Simulation summary

crystal & symmetry & method & calculated HOMO-LUMO gap [eV] \\
\hline
SbTe & P-3m1 & DFT-HSE06 & 0.057 \\